Computed values

Task: estimate the LDA result for Ni6In2N(111) in Fm-3m (17.3 Å slab).
Answer: DOS within ~0.2 eV of EF 0.753 states/eV per atom

Task: estimate the HSE06 result for a slab model of the (100) surface of CdHgS2 (≈10-Å-thick layer, film plane {110} in the underlying cubic frame, outermost S exchanged for Se).
Answer: calculated minimum vertical band gap 1.742 eV

Task: estimate the PBEsol result for the point defect Ti_Hf (site 2 of 2) in Hf4ZnGeC2 in P-6m2 (1 of 16 replaced).
Answer: energy of substitution 0.08 eV

Q: What does SevenNet-0 (machine-learned potential) give for Re substituting for Sr in SrSnO3 in Imma (1 in 8)?
A: The energy of substitution is 8.12 eV.

Q: What does PBEsol give for the point defect Ca_i⁰ in SrCa2Zn2Si2 in R-3m (supercell size: 28 atoms, reference: pure elements)?
A: The ΔEf is 1.72 eV.

Q: What does r2SCAN give for the point defect I_Br in a sheet of C3NH5Br (25% I-doped) (remark: doubtful)?
A: The E_vac − E_VBM is 6.73 eV.

Task: estimate the HSE06 result for the point defect Mo_Cr in FrCrN2 in Fd-3m (1 of 8 replaced).
Answer: DOS within ~0.4 eV of EF 0.314 states/eV per atom

Q: What does PBEsol give for WSeO6 in R-3?
A: The hole effective mass mh* harmonically averaged over directions is 2.190 mₑ and the formation energy referenced to the R-3c phases of WO3 and SeO3 is 0.445 meV/atom.

Task: estimate the PBEsol result for RbGaPH(11-20) in P3m1 (5.9 Å slab).
Answer: specific surface energy 0.45 J m-2

Q: What does PBEsol give for Zr12N15Br in R3?
A: The calculated max. energy gap near EF is 0.669 eV and the calculated HOMO-LUMO energy gap ΔEHL is 0.000 eV.

Q: What does PBEsol give for TaMoSi2C4(11-20) in P3m1 (6.3 Å slab)?
A: The DOS within ~0.2 eV of EF is 0.340 states/eV per atom.

Q: What does LDA give for MgZn2SSe2(11-20) in P3m1 (8.0 Å slab)?
A: The calculated minimum vertical band gap is 2.102 eV.

Task: estimate the SG4 result for YPd2Sn2 in P4/nmm.
Answer: formation energy -0.78 eV/atom

Q: What does r2SCAN+D3(BJ) give for Sn2S3Te in P3m1?
A: The DOS within ~0.4 eV of EF is 0.215 states/eV per atom.

Q: What does LAK give for the point defect V_In⁰ (site 2 of 4) in In6P5As in Pmm2 (supercell size: 24 atoms, reference: pure elements) (remark: doubtful: it includes the strain energy of another functional's geometry)?
A: The ΔEf is 5.05 eV.

Task: estimate the PBEsol result for BaCa3Pd(100) in I4mm (11.4 Å slab).
Answer: specific surface energy 0.50 J m-2

Q: What does PBEsol give for a neutral Te vacancy (site 1 of 6) in Cd2HgTe3 in Cm (36-atom cell, from the pure elements)?
A: The ΔEf is 2.42 eV.

Q: What does PBEsol give for the (100) surface of CsRbOsO4 in I-4 (16.6 Å film)?
A: The electron affinity (EA) is 3.44 eV.

Task: estimate the PET-OMat-S (machine-learned potential) result for ZrPt2Si2(100) in P4/nmm (7.8 Å slab).
Answer: specific surface energy 1.53 J m-2

Task: estimate the PBEsol result for RuIrCo4(010) in Amm2 (6.5 Å slab).
Answer: vacuum work function 4.62 eV

Q: What does r2SCAN give for the point defect Ga_Te⁰ (site 6 of 6) in a sheet of InGa2Te3 (36-atom supercell) (remark: doubtful)?
A: The calculated max. energy gap near EF is 0.432 eV.

Q: What does r2SCAN give for the point defect P_Si (site 1 of 5) in SnSi9 in Cm (1 of 27 replaced)?
A: The energy of substitution is 0.41 eV.

Q: What does LDA give for a neutral Sc interstitial in Sc2Te3 in C2/m (30-atom cell, Te-rich) (remark: doubtful: it includes the strain energy of another functional's geometry)?
A: The ΔEf is 1.43 eV.

Q: What does TASK give for Pb substituting for Tl (12-fold site) in AgTl3Te2 in P21/c (1 in 12)?
A: The calculated max. energy gap near EF is 1.086 eV and the calculated HOMO-LUMO energy gap ΔEHL is 0.000 eV.

Task: estimate the PBEsol result for ZnTiO3 in Cmc2_1.
Answer: calculated minimum vertical band gap 2.524 eV
As measured, ZnTiO3 (R-3) has a band gap of 3.06 eV.

Task: estimate the r2SCAN result for Sc5CoAg4(110) in P4/mmm (9.2 Å slab).
Answer: DOS within ~0.2 eV of EF 0.846 states/eV per atom, near-EF spin polarization -3.40 % and max. atomic spin moment ms 1.426 μB

Q: What does v2-sregTM give for the point defect Se_i⁰ in Pd2AsSe in P2_1/c (32-atom supercell)?
A: The DOS within ~0.4 eV of EF is 0.463 states/eV per atom.

Q: What does PBEsol give for Lu5ScAl2N in I4mm?
A: The volume per atom is 21.1 Å^3/atom.

Q: What does r2SCAN give for Mg4ZnSn3 in P4/mmm?
A: The calculated band gap is 0.00 eV.

Q: What does HSE06 give for Y4ScAu5(110) in P4/mmm (7.4 Å slab) (remark: doubtful: it includes the strain energy of another functional's geometry)?
A: The specific surface energy is 1.10 J m-2.

Task: estimate the optPBE-vdW result for the point defect Mo_i⁰ in BaMoO3 in P6_3/mmc (supercell size: 40 atoms, reference: pure elements) (remark: doubtful: it includes the strain energy of another functional's geometry).
Answer: ΔEf 5.99 eV

Q: What does PBEsol give for Rh2CoAl(110) in Fm-3m (8.3 Å slab)?
A: The vacuum work function is 4.92 eV.